First-principles data

formula & system & functional & remark & result \\
\hline
non-centrosymmetric orthorhombic Pca21 ZrO2 co-substituted with N on 3.12% of the anion positions and H on 3.12% of the anion positions & stress-free, Zr32O60N2H2 cell, lowest unconstrained path found for polarization reversal in 32 formula units & HSE06 on r2SCAN+rVV10 geometries & not checked against measurements; its saddle is one of uniform reversal & polarization reversal barrier 34.9 meV per formula unit \\
In-substituted wurtzite Zn0.67Mg0.33O (cation-site fraction 12.5%) with compensating cation vacancies (cation-site fraction 6.25%) & stress-free, one quasi-random Zn23Mg16In6O48 cell, uniform polarization reversal through the layered hexagonal structure & HSE06 on r2SCAN+rVV10 geometries & not checked against measurements & polarization reversal barrier 18.0 meV per formula unit \\
wurtzite-type GaN with magnesium substituted on 12.5% and tin on 12.5% of the cation sites & stress-free, one quasi-random Ga36Mg6Sn6N48 cell, lowest unconstrained path found for polarization reversal in 48 formula units & DFT (PBEsol) & not checked against measurements & polarization reversal barrier 93.7 meV per formula unit \\
wurtzite-type ZnO with sodium substituted on 16.7% and boron on 16.7% of the cation sites & stress-free, one quasi-random Zn32Na8B8O48 cell, lowest unconstrained path found for polarization reversal in 48 formula units & HSE06 on r2SCAN+rVV10 geometries & not checked against measurements & polarization reversal barrier 54.8 meV per formula unit \\
polar orthorhombic (Pca21) ZrO2 with Lu on 6.25% of the cation sites and compensating vacancies on 1.56% of the O sites & (111) film at -2% biaxial strain, one quasi-random Zr30Lu2O63 cell, uniform polarization reversal with the polar and spacer layers swapping roles & r2SCAN+rVV10 & not checked against measurements & polarization reversal barrier 33.6 meV per formula unit; energy offset of the reversed-polarization state from the starting state, without dopant migration 16.8 meV per formula unit; half the switched polarization along c 53.3 μC/cm2; spontaneous polarization Ps perpendicular to the film plane 31.7 μC/cm2 \\
polar orthorhombic (Pca21) HfO2 with Y on 3.12% of the cation sites and V on 3.12% of the cation sites & stress-free, one quasi-random Hf30YVO64 cell, uniform polarization reversal with oxygen crossing the cation planes, through Pbcm & HSE06 on r2SCAN+rVV10 geometries & not checked against measurements & polarization reversal barrier 188.6 meV per formula unit \\